Computed values

crystal & symmetry & method & result \\
\hline
CaSc$_{3}$Cu$_{8}$ & P3m1, no. 156 & r²SCAN & ħω_p 3.72 eV; √⟨v_F²⟩ 3.64 ×10⁵ m/s; interconnect figure of merit ρλ 13.6 ×10⁻¹⁶ Ω m²; lowest plasma frequency ω$_{p}$ 3.35 eV; maximum Drude plasma frequency 3.89 eV; ρλ product along the best axis 12.7 ×10⁻¹⁶ Ω m² \\
InSb3S6 & P21/m & r2SCAN+rVV10 & m$_{e}$* along b 0.24 mₑ; electron effective mass at 16° from [101] 3.4 mₑ; electron effective mass at 17° from [10−1] 16 mₑ \\